First-principles data

[optB86b-vdW] Ga2Al2BAs5 in R3m, (11-20) slab, 7.8 Å film: electron affinity = 4.3 eV
[r2SCAN+D3(BJ)] ordered InSe0.5S0.5 in P63mc, freestanding sheet, 1 layer (remark: doubtful): electron affinity = 4.4 eV
[HSE06] YTlGeBr6 in P312, (11-20) slab, 10.8 Å film: electron affinity = 2.9 eV
[PBEsol] YZnSbO in P4/nmm, (100) surface, 4.0 Å film: electron affinity = 3.1 eV